We ran PET-MAD-S 1.6+D3(BJ) (machine-learned potential) on Cd4SeSTe2 (Aem2) and found that its compression modulus is 46 GPa. We ran LDA on Al5GaAs6 (Pmm2) (under biaxial strain of -1.2% in the (001) plane) and found that its atomic volume is 22.1 Å^3/atom. We ran HSEsol on GePBr (P63mc) and found that its calculated minimum vertical band gap is 1.583 eV. When PdS (P63/mmc) is calculated with PBEsol, the DOS within ~0.2 eV of EF is 0.493 states/eV per atom. When Ga2In3AsSb4 (Imm2) is calculated with PBEsol, the atomic volume is 30.9 Å^3/atom. We ran r2SCAN on a sheet of PtO2 and found that its directional harmonic mean hole mass ⟨1/mh*⟩⁻¹ is 2.797 mₑ and its mean 2D Young's modulus is 141.9 N/m. We ran SCAN+rVV10 on SnCd4Se5 (I-4) (using the Cd4ZnSe5 cell parameters) (remark: doubtful) and found that its directional harmonic mean hole mass ⟨1/mh*⟩⁻¹ is 4.301 mₑ. We ran LDA on Sr2PtPd3Ga4 (P-4m2) and found that its DOS within ~0.2 eV of EF is 0.586 states/eV per atom.